DFT results

We ran DFT (r2SCAN) on a Zn atom (neighbours O at 1.87, 1.89 and 1.90 Å; nearest metal In at 2.99 Å; 2.36 Å from the defect) at an O vacancy holding one H (charge 0; as H on metal; the missing O was bonded to 2 In and 1 Zn; nearest metals In at 1.9 Å, In at 2.2 Å, Zn at 2.4 Å, Ga at 3.4 Å and Ga at 3.6 Å) in amorphous form of InGaZnO₄ (remark: not checked against measurements; a learned potential made the glass; it may ionize in a larger cell; the isotropic part lacks core polarization; this form is never the stable one in HSE06) and found that its A_iso(⁶⁷Zn) is 55.6 MHz, its zinc-67 principal hyperfine parameter A of smallest magnitude is 49.4 MHz, its ⁶⁷Zn hyperfine tensor eigenvalue of second-largest magnitude is 52.4 MHz and its largest-magnitude principal value of the ⁶⁷Zn hyperfine tensor is 65.0 MHz. When the dissociation step Co(CH₂CHCH₂)(CO)(ad) → Co(CO)(ad) + CH₂CHCH₂(ad) on Co/Si-terminated CoSi(100) precovered with 12.8 × 10¹⁴ Si atoms/cm² (supercell area of 1.17 nm²) is calculated with harmonic transition-state theory on RPBE//rev-vdW-DF2 (remark: the surface itself rearranges; the layer rearranges into a higher form than its reference, and a lower one may exist), the log10 of the forward rate coefficient in s⁻¹ at 200 °C is 2.7, the log10 of the forward rate coefficient in s⁻¹ at 300 °C is 4.6, the log10 of the forward rate coefficient in s⁻¹ at 400 °C is 6.0 and the log10 of the backward rate constant in site⁻¹ s⁻¹ at 300 °C and unit coverages is 1.3. When Si(nPr)Cl3 adsorbed on bare α-MoO3(010) (0.77 intact molecules per nm²) is calculated with r2SCAN+rVV10, the shortest adsorbate-surface Si(ads)···O(surf) contact (non-bonded) is 3.20 Å and the largest Δd(Si-Cl) on adsorption is 0.010 Å. When phosphorus at the carbon position in 3C-silicon carbide (net charge +1 e) is calculated with r2SCAN + T-matrix (remark: not checked against measurements; the defect's scattering is probably a little low; a weak resonance can come from the cell's size), the resonance frequency for phonon scattering is 7.4 THz. When cyclo[C(CHCH)CHCHCHCHCH]* on Mo(111) is calculated with rev-vdW-DF2 (remark: this method missed its lab check), the formation energy referenced to gas-phase CH₄ and H₂ is 6.28 eV. When atomic Cl adsorbed on Si-terminated Mo3Si(110) is calculated with optB88-vdW//rev-vdW-DF2 (remark: the same calculation in rev-vdW-DF2 missed its lab check on binding energies), the Gibbs adsorption energy within the harmonic approximation at 200 °C and 10 Pa is -2.33 eV, the Gibbs adsorption energy within the harmonic approximation at 300 °C and 10 Pa is -2.12 eV and the Gibbs adsorption energy within the harmonic approximation at 400 °C and 10 Pa is -1.92 eV. When Rb₄Au₇Sn₂ (space group R3̄m) (relaxed using the r2SCAN functional) is calculated with DFT (r2SCAN), the ρλ along the a axis at constant λ is 56.3 ×10⁻¹⁶ Ω m², the ρ₀λ product along c (constant mean free path approximation) is 33.7 ×10⁻¹⁶ Ω m² and the resistivity-mean free path product ρλ in the constant-λ approximation (from the orientationally averaged conductivity) is 46.0 ×10⁻¹⁶ Ω m². We ran ωB97M(2)//PBE0-D3(BJ) on the gas-phase reaction GeCl3(StBu) → GeCl3(SH) + Me2C=CH2 (remark: not checked against measurements) and found that its ΔH_298K for the reaction is 86.0 kJ mol⁻¹. We ran RPBE//rev-vdW-DF2 on the reaction Ru(hfac)(CO)2* → Ru(hfac)(CO)* + CO* on Ru(0001) (hfac: hexafluoroacetylacetonate) and found that its activation barrier relative to the adsorbed reactant is 0.34 eV. We ran B2GP-PLYP-D3(BJ)//ωB97X-D3(BJ) on the gas-phase dissociative electron attachment e⁻ + MoCpF → MoF + Cp⁻ (remark: not checked against measurements) and found that its 0 K thermochemical limit for the reaction is 2.44 eV. When the decomposition of surface-bound Al(C₂H₅)Br₂ to surface-bound AlBr₂ and C₂H₅ on aluminum-terminated Al₃Ti(110) is calculated with harmonic transition-state theory on RPBE//rev-vdW-DF2, the log10 of the forward rate coefficient in s⁻¹ at 200 °C is 7.9, the log10 of the forward rate coefficient in s⁻¹ at 300 °C is 8.7, the log10 of the forward rate coefficient in s⁻¹ at 400 °C is 9.2, the log10 of the backward rate constant in site⁻¹ s⁻¹ at 300 °C and unit coverages is 9.4 and the log10 of the reaction probability per gas-surface collision at 300 °C is -1.5. When iron diffusion by exchange with a vacancy in titanium mononitride (space group Fm3̄m) (substitutional on the N site, paired with V_N) is calculated with RPBE on r2SCAN geometries (remark: not checked against measurements; activation energies built on it missed their lab check), the migration barrier in all three dimensions is 2.10 eV and the E_saddle,max (solute hops) − E_min (solute–vacancy pair) is 0.53 eV. We ran LAK on r2SCAN geometries on P-4m2 Si₃Ge with 3.8×10²⁰ Al atoms/cm³ occupying 3.12% of the Ge positions (neutral dopants arranged periodically in an ordered alloy, fixed undoped r2SCAN cell, without spin-orbit interaction) (remark: not checked against measurements) and found that its Ω_cell × rms hole–dopant matrix element Mkk′ for k and k′ 0.49 Å⁻¹ apart at 0.25 eV from the band edge is 28 eV Å³. We ran transition-state theory on optB88-vdW//r2SCAN+rVV10 on bis(ethylcyclopentadienyl)ruthenium adsorbed on a full inhibitor layer of butanal (bound by butanal → C4H7O* + ½ H2; 6.1 per nm²) on bare Co(0001) (1.47 nm² cell) (remark: not checked against measurements; with estimated vibrations) and found that its log10 of the molecular desorption rate constant in s⁻¹ at 150 °C is 11.5 and its log10 of the molecular desorption rate constant in s⁻¹ at 250 °C is 12.8. When the ionizing collision of an electron with a free NiCl(OH) molecule producing Ni(OH) + Cl⁺ + 2e is calculated with r2SCAN-D4//ωB97X-D3(BJ) (remark: not checked against measurements), the 0 K thermochemical limit for the reaction is 17.50 eV. When the Langmuir–Hinshelwood reaction of Rh(acac)2 with atomic oxygen to give Rh(CH₃C(O)CHC(CH₂)O)(acac)* and OH* on the Rh(111) facet (acac: acetylacetonate) is calculated with harmonic transition-state theory on optB88-vdW//rev-vdW-DF2 (remark: the same calculation in rev-vdW-DF2 missed its lab check on barriers), the log10 k_fwd (s⁻¹ per site, unit coverages) at 200 °C is 3.8, the log10 k_fwd (s⁻¹ per site, unit coverages) at 300 °C is 5.4, the log10 k_fwd (s⁻¹ per site, unit coverages) at 400 °C is 6.6 and the log10 of the backward rate constant in site⁻¹ s⁻¹ at 300 °C and unit coverages is 4.1. When the elementary step MoO₂Br* → MoOBr* + O* on β-Mo₂N(001) (Mo/N termination) is calculated with optB88-vdW//rev-vdW-DF2 (remark: this method puts whole depositions too far uphill), the reaction energy with each species adsorbed separately is 0.25 eV. We ran PBEsol + Landauer transport on the Mo/MoO₂/Mo trilayer of bcc Mo(110) and approximately 10 Å of MoO₂ quenched from the melt (lowest-E of 3 small models, layers in order from the bottom up, parallel close-packed rows) (remark: the same calculation in r2SCAN missed its lab check on sharp joins of pure metals; a learned potential made the glass; the film has reacted with the leads; its magnetic state is unsure) and found that its specific resistance is 7.55 fΩ m², its average electron reflection coefficient is 90.0 % and its Landauer conductance per unit area is 0.1193 ×10¹⁵ S/m². When a C atom (in a molecule with no bond to the surface; bonded to 2 H, O and C) of intact adsorbed EtOH on α-cristobalite SiO₂(101) surface with 4.9 single silanol groups per nm² (at a coverage of 0.61/nm²) is calculated with PBEsol ΔSCF on r2SCAN+rVV10 geometries (remark: its lab check passed, but had no case like this), the BE(C 1s) relative to E_vac of the surface prior to adsorption (single-line experimental calibration) is 292.57 eV. When coordination of the C₂H₃O₂⁻ anion to [Zn(C₂H₃O₂)(H₂O)₅]⁺ in water to yield neutral [Zn(C₂H₃O₂)₂(H₂O)₄] and release one H₂O (ligand, in any protonation state: acetate) is calculated with PBE0-D3(BJ)/SMD//B3LYP-D4 with 12 explicit outer waters (remark: the same calculation in ωB97M-V/SMD missed its lab check; the method's mean absolute error on like measurements is 2.2 log units), the decadic logarithm of the complexation constant at 25 °C is 1.9. When an inhibitor layer of aniline (bound by aniline → C6H6N* + H*) on clean C54-TiSi₂(001) (surface cell area 1.57 nm²) is calculated with rev-vdW-DF2//r2SCAN+rVV10 (remark: r2SCAN+rVV10 missed its lab check on layers' densities and losses; the full layer is bonded otherwise than a lone molecule; the slab has a lower form), the saturation uptake per unit area, until sites run out or further molecules gain over 1.0 eV less than the first is 4.5 molecules per nm². When silicon at the aluminum position paired with strontium at the lanthanum position in rhombohedral perovskite lanthanum aluminum oxide (defect charge 0, C1 point symmetry) is calculated with RPBE at r2SCAN's lattice, the mean separation of the defect's silicon atom from 6 neighbouring oxygen atoms is 1.820 Å. When an O vacancy with added 2 H near the interface of amorphous SiO2 on amorphous InGaZnO4 (model 2) (0.4 Å into the amorphous SiO2 from interface 1) is calculated with DFT (r2SCAN) (remark: one site in one model; includes a wider rearrangement of the stack; not checked against measurements), the dissociation energy into 2 separate interstitial H atoms 5.0 Å into amorphous SiO₂ (positive if bound), Fermi level at the conduction band minimum of amorphous InGaZnO₄ is 1.40 eV. We ran HSE06+rVV10 on r2SCAN+rVV10 geometries on Cs (single atom) / free-standing pristine 1L 1H-MoSe₂ (remark: not checked against measurements) and found that its barrier to cross the sheet from its landing position is 9.96 eV.